Calculated properties

Compound & Space group & Case & Functional & Exfoliation energy in HSE06+MBD-FI [meV/Å²] \\
\hline
rhombohedral Sb2Te3 & R-3m & scheme: MBD-FI, parts: layers & HSE06+MBD-FI & 15.3 \\